DFT results

Q: What does optB86b-vdW on r²SCAN geometries give for Os replacing N (OsN) in cubic zirconium mononitride (ZrN) in Fm-3m (remark: not checked against measurements)?
A: The dissolution energy of Os with bulk Os and N2 as reference states is 8.14 eV.

Q: What does r2SCAN give for interstitial H near the interface of pseudomorphic Si on Si0.75Ge0.25(001) (4.1 Å into the Si from interface 1, bonded to 2 Si at charge +1, bonded to 1 Si at charge -1) (remark: one site in one model; the same calculation in HSE06 missed its lab check)?
A: The Fermi level position above the Si0.75Ge0.25 VBM where the stable charge state changes between +1 and -1 is 0.37 eV.

Task: estimate the HSE06 on r²SCAN geometries result for a Ga atom (bonded to 4 O; 3.74 Å from the defect) at an O vacancy holding two H (charge 0; as two H on metals; the missing O was bonded to 1 In, 1 Ga and 1 Zn; nearest metals Zn at 1.8 Å, Ga at 2.1 Å, In at 2.6 Å, Ga at 3.1 Å and Ga at 3.2 Å) in amorphous phase of In-Ga-Zn-O with 1:2:1 cation stoichiometry (remark: such values missed their lab check; a learned potential made the glass).
Answer: ⁷¹Ga C_Q 18.3 MHz

Q: What does r²SCAN-D4//ωB97X-D3(BJ) give for gas-phase Y(propan-2-yl)Cl2 → YCl2 + propan-2-yl (remark: not checked against measurements)?
A: The BDE(0 K) is 2.44 eV.

Q: What does HSE06 give for the complex formed by F replacing O and Ti replacing Mg (FO–TiMg) in rock-salt magnesia (lowest formation energy configuration for each q) (remark: the supercell may bias an open shell's anisotropy; not checked against measurements)?
A: The formation energy change ΔE_form of the defect in charge state 0 for a -1.5% hydrostatic change in cell volume is 119 meV, the formation energy change ΔE_form of the defect in charge state 0 for a +1.5% hydrostatic change in cell volume is -131 meV, the formation energy relative to the unstrained crystal at -2% biaxial strain in the (001) plane, most stable orientation, defect charge 0 is 194 meV, the formation energy relative to the unstrained crystal at +2% biaxial strain in the (001) plane, most stable orientation, defect charge 0 is -327 meV, the strain-induced shift in formation energy for the lowest-energy defect orientation, uniaxial stress along [110], -1% strain, q = 0 is 18 meV and the strain-induced shift in formation energy for the lowest-energy defect orientation, uniaxial stress along [110], +1% strain, q = 0 is -93 meV.

Q: What does PBEsol give for B atom migration along the coincidence-matched Ir(111)/TiN(111) heterointerface with N-terminated TiN (periodic interface cell with 16:13 surface cells, 13.9° between the lattices, TiN strain 0.8% × 0.8%) (remark: the same calculation in r2SCAN missed its lab check; an idealized interface)?
A: The solute segregation energy from the preferred site in bulk iridium (negative for binding) is -1.53 eV.

Task: estimate the HSE06 result for Ta on Hf's site next to interstitial H in HfO2 in Pca21 (charge -1, spin 1/2, about C1 symmetry, nucleus: Ta with 1 H at 1.82 Å and 7 O at 2.02 to 2.73 Å, part of the defect and with the most spin) (remark: transition-metal guests' couplings missed their lab check; much of the isotropic part may be the PAW potential's error; the PAW potential made test molecules' isotropic parts too large; the electron may be partly the host's own; the orbital term is left out, and may be large; the isotropic part lacks core polarization; in a test radical the isotropic part was over 25% off the all-electron value).
Answer: Fermi contact term of the ¹⁸¹Ta hyperfine coupling -343 MHz

Task: estimate the r²SCAN with half a core hole result for an O atom (neighbours Zn at 1.94 Å (which has 4 O), Zn at 1.97 Å (5 O), Zn at 1.99 Å (4 O), Zn at 2.06 Å (4 O)) in Ga-Zn-O in the amorphous phase (Ga:Zn at. ratio 1:5) (quenched, defect-free, sample ID 6, 1 eV broadening applied, energy calibrant: measured ZnO peak) (remark: such values missed their lab check; a learned potential made the glass).
Answer: O K-edge XANES onset energy at σ = 0.25 Mb 532.26 eV, center of gravity of the O K-edge absorption from 528 to 548 eV 538.71 eV, E_peak (O K-edge XAS, peak 1 of 4) 535.7 eV, hν at the 2nd of 4 O K-edge absorption maxima 538.0 eV, O K-edge XAS peak energy E_peak (3rd of 4) 540.3 eV and O K-edge XANES peak energy (peak 4 of 4) 545.8 eV

Task: estimate the r²SCAN ΔSCF result for a Ga atom (neighbours O at 1.87, 1.96, 1.97, 1.98 and 2.05 Å; nearest metal In at 3.04 Å; 3.98 Å from the defect) at an O vacancy (charge +2; the missing O was bonded to 4 In; nearest metals In at 2.0 Å, In at 2.3 Å, In at 2.3 Å, In at 2.4 Å and Ga at 3.8 Å) in amorphous phase of In-Ga-Zn-O with 2:3:1 cation stoichiometry (remark: not checked against measurements; a learned potential made the glass; includes a lasting rearrangement of the glass; without the cell's charged background, about 0.2 eV higher per unit of positive charge).
Answer: Ga 2p binding energy relative to the average for gallium in the defect-free film 0.36 eV

Task: estimate the rev-vdW-DF2 result for Al(Me-amd)(CH3) adsorbed on Al/Cu-terminated η2-CuAl(001) (axes b < c < a) (Me-amd: N,N'-dimethylacetamidinate).
Answer: largest C-N bond length inside the adsorbate 1.55 angstrom and internal C-C bond length of the adsorbate 1.52 angstrom

Q: What does PBEsol on HSE06 geometries give for the complex formed by C replacing O and Y replacing Zr (CO–YZr) in monoclinic zirconium dioxide (charge 0, spin 1/2, on the O site with 3 Zr at a mean 2.09 Å, about C1 symmetry, nucleus: O with 3 Zr at 2.07 to 2.10 Å, 2.77 Å from the atom with the most spin)?
A: The isotropic hyperfine parameter a for ¹⁷O is -11.0 MHz, the anisotropic part b of the ¹⁷O hyperfine interaction (A∥ = a_iso + 2b) is -4.65 MHz, the e²qQ/h for ¹⁷O is -0.68 MHz and the net spin within the atom's Voronoi cell is 0.033 electrons.

Q: What does r²SCAN ΔSCF on r²SCAN+rVV10 geometries give for a C atom (bonded to H and 2 C, and to Ge of the surface; one of 2 alike) of intact adsorbed Ru(EtCp)2 on bare Ge(100) slab with p(2×2) dimer buckling (θ = 0.78 nm⁻²) (remark: not checked against measurements; partly dissociated, with a bond stretched by over 18%)?
A: The core-level C 1s binding-energy shift (relative to C bonded to H, 2 C and Ru in gaseous Ru(EtCp)2, the lower in binding energy of 2 such) is -0.61 eV, the initial-state part of the C 1s shift (relative to C bonded to H, 2 C and Ru in gaseous Ru(EtCp)2, the lower in binding energy of 2 such) is 1.32 eV and the final-state (screening) part of the C 1s shift (relative to C bonded to H, 2 C and Ru in gaseous Ru(EtCp)2, the lower in binding energy of 2 such) is -1.93 eV.

Q: What does r²SCAN with HSE06 band edges give for Ca replacing Zn (CaZn) in cubic ordered Mg0.125Zn0.875Se in F-43m (ordered alloy, Wyckoff position 4b coordinated by 4 Se atoms at 2.47 Å on average, in the growth limit that minimizes the defect formation energy, with Ca and Zn chemical potentials of -4.59 and -1.67 eV referenced to the pure elements) (remark: not checked against measurements)?
A: The defect formation energy ΔHD,q (q = +2, EF = EV) is 1.66 eV, the defect formation energy ΔHD,q (q = 0, EF = EV) is 1.15 eV and the ΔHf (EF = E_VBM + Eg/2) is 1.15 eV.

Task: estimate the HSE06 result for the complex formed by Zn replacing Al and Zn replacing Al (ZnAl–ZnAl) in w-aluminum nitride (lowest formation energy configuration for each q) (remark: not checked against measurements).
Answer: lowest principal elastic dipole moment at charge -1 and EF = Ev (positive sign: defect expands the lattice) 1.9 eV, elastic dipole P_mid (intermediate eigenvalue, positive for outward expansion of the crystal), charge -1, EF = VBM 15.3 eV and maximum principal elastic dipole, charge -1, EF − E_VBM = 0 (positive for expansion) 15.5 eV

Task: estimate the r2SCAN result for 3C-SiC (F-43m) with In on 6.25% of the C sites (3.0×10²¹ cm⁻³) (periodic array of neutral dopants, at the undoped r2SCAN lattice, no spin-orbit coupling) (remark: not checked against measurements; the valence band edge is ill-defined).
Answer: theoretical lowest majority-spin in-gap impurity band centre, E − E_VBM 1.06 eV, theoretical bottom of the lowest majority-spin impurity band in the gap, above the valence band edge 0.85 eV, theoretical top of the lowest majority-spin impurity band in the gap above the valence band edge 1.56 eV, filling fraction of the lowest in-gap impurity band in the majority spin channel 100 %, share on In of the lowest majority-spin impurity band in the gap 31 % and In-neighbor fraction of the lowest majority-spin IB in the gap 26 %

Q: What does r²SCAN+rVV10 give for GeH4 on GaN(0001) with the top Ga atoms 75% NH2- and 25% NH3-covered (intact molecule, surface coverage 0.95 nm^-2) (remark: the slab has an unscreened polarization field)?
A: The d_min(Ge_ads···N_surf), nonbonded is 3.37 angstrom and the largest adsorption-induced change in Ge-H bond length is 0.006 angstrom.

Task: estimate the PBEsol on r²SCAN geometries result for vacancy-assisted Sb migration in orthorhombic nickel monosilicide (NiSi) in Pnma (Si-site species + V_Si pair, cell setting with b < a < c) (remark: not checked against measurements; an upper bound; activation energies built on it missed their lab check).
Answer: Em along [010] 1.61 eV, upper-bound activation energy for migration in three dimensions 1.92 eV and highest transition-state energy among the impurity hops, referenced to the ground-state impurity–vacancy complex 0.80 eV

Task: estimate the HSE06 result for Zn on In's site next to Zr on In's site in bixbyite In2O3 in Ia-3 (in its lowest form at each charge) (remark: the pair may not be bound; the supercell may bias an open shell's anisotropy; not checked against measurements).
Answer: (+2/+1) charge transition level above the VBM at -1.5% hydrostatic volume change 0.135 eV, (+2/+1) charge transition level above the VBM at +1.5% hydrostatic volume change 0.197 eV, charge transition level ε(+2/+1) relative to the VBM at -2% biaxial strain in the (001) plane, most favorable defect orientation 0.208 eV, charge transition level ε(+2/+1) relative to the VBM at +2% biaxial strain in the (001) plane, most favorable defect orientation 0.207 eV, Fermi level above EV at which the stable charge state changes between +2 and +1, for the lowest-energy defect orientation at -1% strain under uniaxial stress along [110] 0.166 eV and Fermi level above EV at which the stable charge state changes between +2 and +1, for the lowest-energy defect orientation at +1% strain under uniaxial stress along [110] 0.171 eV

Task: estimate the DD-r²SCAN result for interstitial H next to interstitial O in 4H-SiC in P63mc (net spin 1 μB at charge 0 and 0 μB at charge -1, in a metastable form at charge -1) (remark: one charge is never the lowest (negative U); such values missed their lab check).
Answer: emission FWHM at 0 K for hole capture in charge state -1 0.43 eV

Q: What does B2GP-PLYP-D3(BJ)//ωB97X-D3(BJ) give for the gas-phase dissociation V(NHMe)4 → V(NHMe)3 + NHMe (remark: not checked against measurements)?
A: The BDE(0 K) is 3.43 eV.

Q: What does r²SCAN+rVV10 give for the band of the antisymmetric Sn-O stretch of O bonded to Mo and three Sn (the higher in wavenumber of 2 such; one mode per cell) at the reacting site after the step MoO2Cl2 → MoO2Cl* + Cl* on rutile-phase SnO2(110), clean (cell area 1.3 nm²) (remark: such values missed their lab check in r2SCAN+rVV10; the product may have lower forms; less sure, as it couples to atoms that were held)?
A: The harmonic wavenumber is 634 cm⁻¹.

Q: What does rev-vdW-DF2 give for the reaction Rh(C2H4)2(acac)* → Rh(C2H4)(acac)* + C2H4* on Rh(111) precovered with 1.3 acac per nm² (1.57 nm² cell, acac: acetylacetonate) (remark: this method missed its lab check on clean surfaces' barriers; DFT didn't follow the whole path)?
A: The intrinsic activation energy of the surface step, from the adsorbed reactant is 0.57 eV and the saddle-point energy with respect to the gaseous reactant is -1.73 eV.

Q: What does r²SCAN-D4/SMD//B3LYP-D4 with no outer waters give for the aqueous conversion of [Co(H3SiO4)(OH)(H2O)4]⁺ (octahedral, singlet, ligand bound by 1 O, protonated at O ×3) to [Co(H3SiO4)(OH)(H2O)4]⁺ (octahedral, quintet, ligand bound by 1 O, protonated at O ×3) (ligand, in any protonation state: silicate) (remark: not checked against measurements)?
A: The standard Gibbs energy change at 25 °C is -1.9 kJ mol⁻¹.

Task: estimate the DD-PBE0 on HSE06 geometries result for the complex formed by Hf replacing Al and Zn replacing Al (HfAl–ZnAl) in corundum (aluminum oxide) (charge +1, spin 1/2, about C1 symmetry, nucleus: Hf with 6 O at 1.99 to 2.09 Å, part of the defect, 3.98 Å from the atom with the most spin) (remark: HSE06, which gave the structure, may spread the hole too far; the isotropic part lacks core polarization).
Answer: Hf-177 isotropic HFCC -3.27 MHz and dipolar ¹⁷⁷Hf hyperfine coupling constant T (A∥ = a_iso + 2T) 0.09 MHz